Computed values

Compound  Space group  Case  Functional  Remark  Result
1T-hafnium disulfide  -  point defect Ta$_\text{i}$  HSE  a lower state may be missing; this method missed its lab check  q$_{max}$ (stable charge states) 5 e; lowest stable defect charge state 0.00 e
GeSi$_3$  P$\bar{4}$m2  point defect Mo$_\text{Si}$, ordered alloy, Wyckoff 1c, site NN: 4 Si, d$_{avg}$ = 2.36 Å  DD-RSH-CAM  a charge may not be stable; this method missed its lab check  q$_{max}$ (stable charge states) 0.00 e; lowest stable defect charge state -1 e
YAG (YAG)  -  point defect Ti$_\text{Al}$, 16a site, CN = 6 (O), d$_{avg}$ = 1.92 Å  DD-RSH-CAM  this method missed its lab check  q$_{max}$ (stable charge states) 1 e
β-silicon nitride  -  point defect B$_\text{i}$  DD-RSH-CAM  a lower state may be missing; this method missed its lab check  q$_{max}$ (stable charge states) 3 e; lowest stable defect charge state -3 e
alpha-arsenic tritelluride  -  point defect Li$_\text{i}$  HSE  a lower state may be missing; this method missed its lab check  q$_{max}$ (stable charge states) 1 e; lowest stable defect charge state 0.00 e
rutile (titanium dioxide)  -  point defect Au$_\text{Ti}$  DD-RSH-CAM  a further charge may be stable  q$_{max}$ (stable charge states) 1 e; lowest stable defect charge state -3 e
3R-molybdenum disulphide  R3m  point defect P$_\text{Mo}$  HSE  this method missed its lab check  q$_{max}$ (stable charge states) 0.00 e; lowest stable defect charge state -1 e
m-zirconium dioxide  -  point defect As$_\text{Zr}$  DD-RSH-CAM  this method missed its lab check  q$_{max}$ (stable charge states) 1 e; lowest stable defect charge state -1 e
zinc blende gallium arsenide  F$\bar{4}$3m  point defect N$_\text{i}$  DD-RSH-CAM  a lower state may be missing; this method missed its lab check  q$_{max}$ (stable charge states) 1 e; lowest stable defect charge state -1 e
zinc blende gallium phosphide  -  point defect Ni$_\text{Ga}$  DD-RSH-CAM  this method missed its lab check  q$_{max}$ (stable charge states) 0.00 e; lowest stable defect charge state -1 e
alpha-Al2O3  R-3c  Pt on Al's site  r2SCAN with HSE06 band edges  the carriers may be the host's own; a charge may not be stable; a further charge may be stable  q$_{max}$ (stable charge states) 2 e
hexagonal La2O3  P-3m1  Cd on La's site  r2SCAN with HSE06 band edges  a further charge may be stable; this method missed its lab check  q$_{max}$ (stable charge states) 1 e; lowest stable defect charge state -3 e
hafnia  Pca2$_1$  point defect Mg$_\text{Hf}$  HSE  a charge may not be stable  q$_{max}$ (stable charge states) 1 e; lowest stable defect charge state -2 e
alpha-germanium selenide  Pnma  point defect Zn$_\text{Ge}$  r2SCAN+rVV10 with HSE06 band edges  a charge may not be stable  q$_{max}$ (stable charge states) 0.00 e; lowest stable defect charge state -2 e
cristobalite-like germanium diselenide  I$\bar{4}$2d  point defect Cr$_\text{Ge}$  HSE  a charge may not be stable; this method missed its lab check  q$_{max}$ (stable charge states) 1 e
sinoite (disilicon dinitride oxide)  -  point defect H$_\text{i}$  r2SCAN with HSE06 band edges  a lower state may be missing  q$_{max}$ (stable charge states) 1 e; lowest stable defect charge state -1 e